First-principles data

Q: What does r²SCAN-D4//ωB97X-D3(BJ) give for gaseous Cr(C6H6)(CO)3 (name: (benzene)tricarbonylchromium) (remark: not checked against measurements; the double hybrid and the other functionals disagree; the ion is at best metastable)?
A: The VDE of the anion is 1.14 eV.

Q: What does CCSD(T)//ωB97X-D3(BJ) give for gaseous Si(CH2tBu)F3 (name: trifluoro(neopentyl)silane) (remark: not checked against measurements; the ion is at best metastable)?
A: The VDE of the anion is 1.66 eV.